Computed values

With r2SCAN ΔSCF on r2SCAN+rVV10 geometries, we obtain for a surface Mo atom (bonded to 2 O and 10 Mo, and to S of the adsorbate; 1.1 Å below the adsorbate-free surface's top heavy atom) beside reacted EtSH (split into C2H5S (on Mo) and H (on Mo)) on Mo(110)-(2×1) with 0.5 ML of O in threefold hollow sites (adsorption density 0.89 nm⁻²) (remark: its lab check passed, but had no case like this; other products may be lower) a Mo 3d5/2 BE (vs. EF, one-point calibration to experiment) of 228.33 eV, an EB(Mo 3d5/2) − EB(substrate Mo 3d5/2) of 0.44 eV, an initial-state part of BE(Mo 3d5/2) − BE(substrate Mo 3d5/2) of 0.54 eV and a core-hole screening contribution to the Mo 3d5/2 BE shift relative to the substrate signal of -0.10 eV.